Calculated properties

| crystal | system | functional | net spin on the atom (in its Voronoi cell) [electrons] |
|---|---|---|---|
| Si | substitutional N neighboring substitutional Au, charge +1, spin 1/2, about C1 symmetry, nucleus: Si with 4 Si at 2.35 to 2.39 Å, 5.97 Å from the atom with the most spin | DD-PBE0 on HSE06 geometries | 0.022 |
| 4H-CSi | vacant Si site neighboring antisite C on the Si sublattice, 4H polytype, charge -1, spin 3/2, on the hexagonal site of Si and the quasi-cubic site of Si, about Cs symmetry, nucleus: C with 1 C at 1.57 Å and 2 Si at 1.88 to 1.89 Å, with the most spin | r²SCAN on HSE06 geometries | 0.717 |